Computed values

r²SCAN+rVV10 gives tetragonal CeSbTe [P4/nmm] an absolute local spin moment on Ce including SOC of 0.90 μB.
r²SCAN+U+rVV10 predicts that tetragonal Cs2MnI2Br4 [I4/mmm] has an absolute local spin moment on Mn including SOC of 3.89 μB, an absolute local spin moment on I including SOC of 0.25 μB and a total spin magnetic moment with spin-orbit coupling of 3.10 μB per formula unit.
r²SCAN+U gives Mn2VSbO6 [P21/c] an absolute local spin moment on Mn including SOC of 4.20 μB and an absolute local spin moment on V including SOC of 1.52 μB.
r²SCAN predicts that orthorhombic manganese platinum silicide Mn2Pt5Si [Pbam] has an absolute local spin moment on Mn including SOC of 4.09 μB.
r²SCAN predicts that monoclinic LiAm(CN2)2 [P21/m] has an absolute local spin moment on Am including SOC of 5.42 μB and a total spin magnetic moment with spin-orbit coupling of 5.84 μB per formula unit.
r²SCAN predicts that rhombohedral Fe-Bi compound Fe2Bi3 [R-3c] has an absolute local spin moment on Fe including SOC of 2.85 μB.
r²SCAN gives orthorhombic cesium neptunium niobium oxide CsNpNbO6 [Imma] an absolute local spin moment on Np including SOC of 0.94 μB.
r²SCAN predicts that Fe4Rh4Ir5 [I4/m] has an absolute local spin moment on Fe including SOC of 3.19 μB.
r²SCAN gives rhombohedral barium copper platinum oxide Ba2Cu2PtO6 [R-3m] an absolute local spin moment on Cu including SOC of 0.48 μB.
r²SCAN+U gives orthorhombic manganese tantalum oxide Mn2TaO5 [Cmcm] an absolute local spin moment on Mn including SOC of 3.78 μB and a total spin magnetic moment with spin-orbit coupling of 9.00 μB per formula unit.
r²SCAN predicts that Hf2Fe3Ga4 [Fmmm] has an absolute local spin moment on Hf including SOC of 0.34 μB and a total spin magnetic moment with spin-orbit coupling of 5.16 μB per formula unit.
r²SCAN+U gives tetragonal lithium neptunium oxide Li4NpO5 [I4/m] an absolute local spin moment on Np including SOC of 0.92 μB.
r²SCAN gives cubic thallium yttrium plutonium oxide Tl2YPuO6 [Fm-3m] an absolute local spin moment on Pu including SOC of 1.08 μB.
r²SCAN gives cubic W-Mo-Mn compound WMoMn4 [F-43m] an absolute local spin moment on Mn including SOC of 2.82 μB.
r²SCAN gives monoclinic SrMgAmRuO6 [Pc] an absolute local spin moment on Am including SOC of 5.11 μB, an absolute local spin moment on Ru including SOC of 1.47 μB, an absolute local spin moment on O including SOC of 0.14 μB and a total spin magnetic moment with spin-orbit coupling of 2.85 μB per formula unit.
r²SCAN+rVV10 gives monoclinic potassium cerium mercury sulfide K3Ce2HgS6 [C2/m] an absolute local spin moment on Ce including SOC of 0.54 μB.
r²SCAN gives monoclinic Cm3Si2S8Br [C2/c] an abs(m_s) on Cm (SOC) of 6.60 μB and a total spin magnetic moment with spin-orbit coupling of 6.84 μB per formula unit.
r²SCAN predicts that cubic Ta-Co-Zn compound TaCo4Zn [F-43m] has an absolute local spin moment on Ta including SOC of 0.41 μB, an absolute local spin moment on Co including SOC of 1.55 μB and a total spin magnetic moment with spin-orbit coupling of 5.25 μB per formula unit.
r²SCAN+U+rVV10 gives trigonal KVAsI6 [P312] an absolute local spin moment on V including SOC of 2.66 μB.
r²SCAN gives Ni8RhIr2 [C2/m] an absolute local spin moment on Ni including SOC of 0.85 μB, an absolute local spin moment on Rh including SOC of 0.88 μB, an absolute local spin moment on Ir including SOC of 0.60 μB and a total spin magnetic moment with spin-orbit coupling of 8.37 μB per formula unit.
r²SCAN gives monoclinic Sc-Pt-Al compound Sc2Pt3Al9 [C2/c] an absolute local spin moment on Sc including SOC of 0.29 μB and a total spin magnetic moment with spin-orbit coupling of 1.03 μB per formula unit.
r²SCAN gives orthorhombic CeCr2IO8 [Cmmm] an absolute local spin moment on Cr including SOC of 2.37 μB.
r²SCAN gives tetragonal Mg-Cr-Pt compound Mg3CrPt12 [P4/mmm] an absolute local spin moment on Cr including SOC of 3.05 μB.
r²SCAN+U predicts that monoclinic cesium rubidium uranium chloride CsRb2UCl6 [P21/c] has an absolute local spin moment on U including SOC of 2.61 μB and a total spin magnetic moment with spin-orbit coupling of 2.90 μB per formula unit.